Calculated properties

Task: estimate the HSE06 result for the C–N complex (C_O–N_O) in sapphire (Al2O3) (charge +1, spin 1, about C1 symmetry, nucleus: Al with 5 O at 1.86 to 1.99 Å and 1 C at 2.02 Å, 2.02 Å from the atom with the most spin) (remark: the ground state is unsure; the sign means little, as η is near 1).
Answer: quadrupole coupling eQVzz/h of ²⁷Al -4.50 MHz and field-gradient asymmetry η 0.91

Task: estimate the PBEsol on HSE06 geometries result for Cl on the N site in AlN (charge -1, spin 1/2, about Cs symmetry, nucleus: Al with 3 N at 1.89 to 1.99 Å and 1 Cl at 2.31 Å, with the most spin).
Answer: quadrupole coupling eQVzz/h of ²⁷Al 6.09 MHz and net spin on the atom (in its Voronoi cell) 0.192 electrons